| Compound | Symmetry | Theory | Result |
|---|---|---|---|
| Na7Li | P-6m2 | r2SCAN meta-GGA | ρ 0.98 g/cc; energy above the convex hull of competing phases 18 meV per atom; atomization energy per atom 1.12 eV/atom; DOS at the Fermi level 0.47 per eV per atom |
| CsRb2Au3P2 | R-3m | r²SCAN+rVV10 | ρ 6.88 g/cc; energy above the convex hull of competing phases -14 meV per atom; atomization energy per atom 3.20 eV/atom |